DFT results

wurtzite-type Al0.75Sc0.25N with gadolinium substituted on 2.08% of the cation sites, cell and ions relaxed to zero stress, single Al35Sc12GdN48 SQS cell; HSE06 hybrid DFT; longitudinal bulk acoustic wave velocity along the c axis, open circuit: 9.10 km/s
homogeneous gas reaction in which ZrCl4 and Al(C2H5)3 swap ligands to yield Zr(C2H5)Cl3 and Al(C2H5)2Cl; ωB97M-V//ωB97X-D3(BJ) (remark: not checked against measurements); enthalpy of reaction at 298 K: 3.6 kJ/mol; Δ_rG(100 °C, 1 bar): -6.9 kJ/mol; Δ_rG(200 °C, 1 bar): -10.0 kJ/mol; Δ_rG(300 °C, 1 bar): -13.2 kJ/mol; Δ_rG(400 °C, 1 bar): -16.4 kJ/mol
N substituting for one Mo atom at a depth of 1.7 Å in Si-terminated hexagonal MoSi2(10-11), structural relaxation displaces nitrogen from the site; rev-vdW-DF2 (remark: metastable, as a structure with a displaced host atom lies lower); N z-coordinate relative to the top atoms of the clean slab (positive towards vacuum): -0.40 Å; N displacement from the ideal lattice site: 1.71 Å; closest nitrogen–silicon contact distance: 1.79 Å; Bader effective charge of N: -2.11 e; maximum host-atom displacement: 1.19 Å
amorphous gallium zinc oxide with an atomic Ga:Zn ratio of 1:5, O atom (bonded to 1 Ga and 2 Zn at 1.85 to 1.93 Å), no defects, quench #2; HSE06 on r²SCAN geometries (remark: such values missed their lab check; a learned potential made the glass); ¹⁷O quadrupole coupling C_Q (eQV_zz/h): 3.64 MHz
dipolar dissociation (DD) channel e⁻ + FeI3 → I⁻ + [FeI2]⁺ + e⁻ (gas phase); B2GP-PLYP-D3(BJ)//ωB97X-D3(BJ) (remark: not checked against measurements; a ground state's spin is unsure); reaction threshold energy from thermochemistry at 0 K: 7.46 eV
180° DW on (10-10) in wurtzite-type InN, IDB* boundary on {10-10}, +4% equibiaxial strain ⊥ c; HSE06 on r²SCAN+rVV10 geometries (remark: not checked against measurements); E_DW: 158.1 mJ/m²; areal energy barrier for rigid domain-wall motion by one step: 227.2 mJ/m²
SiCl2I2(ads) → SiCl2I(ads) + I(ads) on Si-terminated CoSi2(111); rev-vdW-DF2 (remark: not checked against measurements); reaction energy with each species adsorbed separately: -1.41 eV
t-ZrO2:La (P42/nmc) with 6.25% La on the cation sublattice and 1.56% charge-compensating V_O on the O sublattice, coherent with the (001) plane of the polar phase at -3% biaxial strain, in its own most stable orientation, one SQS supercell (Zr30La2O63); r²SCAN+rVV10; average Born effective charge of La: 4.30 e; average Born effective charge of Zr: 5.42 e; average Born effective charge of O: -2.72 e
amorphous In-Ga-Zn-O (In:Ga:Zn = 1:2:1), Ga atom (with a share of the trapped electrons; neighbours O at 1.83, 1.89 and 1.91 Å; nearest metal In at 2.92 Å; 1.68 Å from the defect) at an O vacancy (charge 0; the missing O was bonded to 1 In and 2 Ga; nearest metals In at 1.6 Å, Ga at 1.7 Å, Ga at 2.9 Å, In at 3.1 Å and Zn at 3.4 Å); r2SCAN meta-GGA (remark: such values missed their lab check; a learned potential made the glass; includes a lasting rearrangement of the glass); ⁷¹Ga quadrupolar coupling constant C_Q: 20.2 MHz; EFG asymmetry parameter η: 0.71
t-ZrO2, point defect As_Zr; r2SCAN meta-GGA; d_min(As–O), q = +1: 1.73 Å; displacement of As from the lattice site in charge state +1: 0.00 Å; d_min(As–O), q = -1: 1.91 Å; displacement of As from the lattice site in charge state -1: 0.38 Å
AlH(CH3)2Cl* → AlH(CH3)Cl* + CH3* on Al-terminated RuAl(100); RPBE//rev-vdW-DF2 (remark: a lower path, on which other bonds change too, may exist); activation energy from the adsorbed reactant: 1.14 eV
the second intermediate in the aqueous cleavage of the Ga-As bond of Ga(OH)2(H2O)-AsH2 (a cluster model of GaAs) by H3PO4, no further explicit waters, etchant at 1 mol/L, a path on which the metal first binds the new group; at this point: with the bond whole and a new group other than water on the metal; B3LYP-D4/C-PCM; d(Ga–As) for the bond to the leaving group: 2.452 Å
neutral Mg atom interacting with a neutral Au atom in vacuum, minimum-energy electronic state among those found; scalar-relativistic r²SCAN; highest occupied orbital eigenvalue ε_H at 0.25 Å: -2.83 eV; highest occupied orbital eigenvalue ε_H at 0.3 Å: -3.18 eV; highest occupied orbital eigenvalue ε_H at 0.35 Å: -3.89 eV; highest occupied orbital eigenvalue ε_H at 0.4 Å: -4.81 eV; highest occupied orbital eigenvalue ε_H at 0.45 Å: -5.34 eV; highest occupied orbital eigenvalue ε_H at 0.5 Å: -5.96 eV
gaseous SnMe3(dmae), name: (2-dimethylaminoethoxo)trimethyltin; binary-encounter-Bethe (BEB) theory on Hartree-Fock orbitals with an ωB97M-V threshold (remark: not checked against measurements); electron-impact TICS at 70 eV: 26.4 Å²; electron-impact TICS at 100 eV: 25.8 Å²; electron-impact TICS at 200 eV: 20.5 Å²; electron-impact TICS at 500 eV: 12.0 Å²; electron-impact TICS at 1000 eV: 7.29 Å²
loss of H⁺ from [In(HO2)(H2O)5]²⁺ to form [In(HO2)(OH)(H2O)4]⁺ in aqueous solution, ligand, in any protonation state: peroxide; ωB97M-V/SMD//B3LYP-D4 with no outer waters and a literature proton hydration energy (remark: this method missed its lab check; the method's mean absolute error on like measurements is 4.1 log units); pK_a at 25 °C: -0.6; ΔG°_rxn(25 °C): -3.3 kJ/mol
bare Mo(110) surface, reaction MoCl5 → MoCl4* + Cl* at a full inhibitor layer of butylphosphonic acid (bound by BuPO3H2 → PC4H10O3* + ½ H2; 5.9 per nm²), 1.54 nm² surface unit cell, gas-phase pressure of 10 Pa; transition-state theory on rev-vdW-DF2//r²SCAN+rVV10 (remark: not checked against measurements; each molecule is taken to wait as the bound ion; from a constrained structure, not a true saddle; the adsorbed precursor is ionized, so this holds only at about one per cell; the final products' energy is unknown; with estimated vibrations); log10(r_net / s⁻¹) per site at 250 °C, competing reactions neglected: -66.0; log10(r_net / s⁻¹) per site at 400 °C, competing reactions neglected: -51.5; log10(r_net / s⁻¹) per site at 550 °C, competing reactions neglected: -42.3
amorphous indium gallium oxide with an atomic In:Ga ratio of 1:2, Ga atom (bonded to 5 O; 3.75 Å from the defect) at an O vacancy (charge +2; the missing O was bonded to 2 In and 1 Ga; nearest metals Ga at 2.1 Å, In at 2.4 Å, In at 2.7 Å, Ga at 3.0 Å and Ga at 3.4 Å); HSE06 on r²SCAN geometries (remark: such values missed their lab check; a learned potential made the glass); ⁷¹Ga quadrupolar coupling constant C_Q: 23.7 MHz
AbA-BcB-CaC-BcB stacked 4L MoS2, stacking written from the bottom layer up, anion sites capitalized; HSE06-D3(BJ) on r²SCAN+rVV10 geometries (remark: not checked against measurements); electrostatic potential jump from the vacuum below to the vacuum above: -51.3 mV; out-of-plane 2D polarisation (positive upwards): -0.454 pC/m
an N dangling bond (backed by two Si) near the interface of Si3N4 on the polar faces of GaN, 3.3 Å into the amorphous Si3N4 from interface 2, the N face, (000-1), of GaN against Si3N4, total charge 0, reaction: N• + H2 → N-H + H; HISS (remark: one path at one site in one model; the released atom ends up bonded, not free; more than one step, with one saddle converged; not checked against measurements); forward reaction barrier: 0.55 eV
reaction 13/3 Al(CH3)3(g) + TiI4(g) + 13/2 H2(g) → Al3Ti(s) + 4/3 AlI3(g) + 13 CH4(g); ωB97M(2) with measured sublimation enthalpies and rev-vdW-DF2's formation energy of the solid (remark: the same calculation in ωB97M-V missed its lab check); enthalpy of reaction at 298 K: -8.77 eV
a-InGaZnO4 (low density, 4.75 g/cc), Zn atom (bonded to 4 O; 3.96 Å from the defect) at an O vacancy holding one H (charge +1; as H on metal; the missing O was bonded to 2 In and 1 Zn; nearest metals In at 1.7 Å, In at 2.4 Å, Ga at 3.1 Å, Zn at 3.3 Å and In at 3.6 Å); r2SCAN meta-GGA (remark: such values missed their lab check; a learned potential made the glass); C_Q(⁶⁷Zn): 33.1 MHz; EFG asymmetry parameter η: 0.38
OH adsorbed on hydroxylated monoclinic HfO2(-111), with 2.3 terminal OH, 2.3 bridging OH and 2.3 H2O per nm², molecular adsorption, coverage 0.76 nm⁻²; r²SCAN+rVV10; surface deformation energy: 0.43 eV; E_def(adsorbate): 0.00 eV; interaction energy of the deformed adsorbate and surface: -1.90 eV; E_c^nl contribution to E_ads: -0.13 eV; adsorption-induced change in zero-point energy: 0.12 eV; highest harmonic vibrational frequency of the adsorbate: 3765 cm⁻¹
bare Ru(0001), (3-aminopropyl)triethoxysilane adsorbed, 1.01 nm² cell, gas at 10 Pa; transition-state theory on r²SCAN+rVV10 (remark: crowded by its periodic images); log10 of the equilibrium site occupancy (fraction of sites) by the intact molecule at 250 °C, neglecting reactions: 0.0
cubic C (Fd-3m, no. 227), point defect Pt_C, 1 × 10²⁰ cm⁻³ defects in the +1 charge state, 1 unpaired electron each, at 300 K in the relaxation time approximation, excluding scattering by free carriers; HSE06 (partly with r²SCAN force constants) + T-matrix and Boltzmann transport (remark: the same calculation in r2SCAN missed its lab check on dopants that give free carriers; leaves out scattering by the defect's spin or reorientation; rough, as its electronic state depends on the k-points; the force constants are rough); 50% accumulation frequency of the lattice thermal conductivity: 15 THz; phonon mean-free-path threshold below which 50% of heat conduction occurs: 82 nm